Ag2SrGe2 (space group I4/mmm) by GGA-PBEsol → room-temperature resistivity 11.9 micro-ohm cm
Cs2SrF4 (space group I4/mmm), at 1 GPa by HSE06+BSE → E_B of the lowest-lying direct exciton 1.345 eV, excitation energy of the lowest-lying bright excitonic state 6.392 eV, index of refraction n at a wavelength of 589 nm accounting for electron-hole attraction 1.582
Nb9Fe2Ru (space group C2/m), +1% biaxial strain in the (001) plane by r²SCAN → cell volume per atom 16.4 Å3/atom
PtPdIn (space group C2/m) by HSE → ΔE_f -0.65 eV per atom
Nd3SrN (space group Pm-3m) by MACE-MPA-0 (machine-learned potential) → frequency of the lowest Γ-point optical mode (negative values denote imaginary frequencies) 22.75 cm⁻¹
Ni2TaAs2 (space group P-3m1) by PET-OMat-S (machine-learned potential) → ΔE_f -0.25 eV per atom
NiCoHfSi3 (space group R3m), +0.5% isotropic strain within the (0001) plane by TM → cell volume per atom 14.3 Å3/atom
CaZnBr2 (space group R-3m) by MS-PBEl (remark: doubtful: it relaxed to a cell whose proportions differ from the given one's by over 8%) → ΔE_f -1.30 eV per atom
AgYP (space group P-6m2) by DFT-LDA → mean density of states in a window of roughly ±0.2 eV centred on E_F 0.525 states/eV per atom, average Fermi velocity 4.455 10⁵ m/s
B27 TiSi, +0.5% isotropic strain within the (001) plane by r²SCAN → maximum first-shell Ti–neighbour separation r_max 2.757 Å, out-of-plane strain ε_⊥ for the (001) orientation -0.249 %
CdPtTaLi (space group F-43m) by PET-OMat-S (machine-learned potential) → cell volume per atom 16.2 Å3/atom
Pd6VTiSc4 (space group C2/m) by GGA-PBEsol (remark: without LO-TO splitting) → highest Γ-point phonon frequency 251 cm⁻¹
BaZn3O4 (space group Cmmm) by HSE → calculated minimum direct band gap 1.810 eV
AlGaHgTe3Se (space group P1) by r²SCAN (remark: doubtful) → m_e* 0.16 m_e
AlNi4Lu (space group F-43m) by HSE → frequency of the lowest Γ-point optical mode (negative values denote imaginary frequencies) 96.56 cm⁻¹
Ga4NP2Sb (space group P-4m2) by SevenNet-l3i5 (machine-learned potential) → frequency of the lowest Γ-point optical mode (negative values denote imaginary frequencies) 53.88 cm⁻¹